Calculations on Mg5Tc2 (P6_3/mmc) with DFT (r2SCAN) yield a density ρ of 3.93 g cm⁻³, a signed distance to the hull of all other phases (positive above) of 257 meV/atom, an E_coh per atom of 2.77 eV per atom and a DOS at EF of 0.27 per eV per atom.

With DFT (r2SCAN), we obtain for TiSi29N40 (Pm) a K0 of 250 GPa.

Calculations on CuAlSiSe4 (I-4) with hybrid DFT (HSE06) yield a theoretical energy gap of 3.09 eV.

With DFT (r2SCAN), we obtain for a (001) slab of CuPt2S4 (P2/m) (remark: may be polar) a surface energy σ of 0.78 J m⁻².

With DFT (r2SCAN), we obtain for a (010) slab of Li4SrCu2 (Cmmm) a surface energy σ of 0.48 J m⁻².

With HSE06+D3, we obtain for CuAu-I GaAlAs2 a ΔHf of -0.48 eV per atom.

With DFT (r2SCAN), we obtain for ZrFe3Ge2 (P63/mmc) an E_surf for the lowest-energy termination of the most easily formed face of 1.27 J m⁻² and a work function Φ for the most stable facet and termination of 4.91 eV.

With hybrid DFT (HSE06), we obtain for SrHgSiS4 (Ama2) a mean atomic volume of 24.5 Å³/atom.

Calculations on BaCu2SnSe4 (Ama2) with r²SCAN+rVV10 yield a theoretical energy gap of 0.76 eV. Experimentally, it has a band gap of 1.72 eV (orthorhombic).

Calculations on an interstitial Fe atom in Ca6Ge2O (P2_1/c) with the study of a defect (r²SCAN, against HSE06's band edges) yield a defect formation enthalpy at mid-gap EF under the growth conditions most favourable to the defect of 2.10 eV and an interstitial E_f at EF = Eg/2 (elemental chemical potential) of 2.10 eV.

Calculations on a (001) slab of beta-FeSe (P4/nmm) with r²SCAN+rVV10 yield a surface energy σ of 0.17 J m⁻².

Calculations on Sc5Si3 (P6_3/mcm) with revTPSS yield a density ρ of 3.32 g cm⁻³ and a DOS at EF of 0.65 per eV per atom. Experimentally, it has a density of 3.299 g/cm³ (X-ray).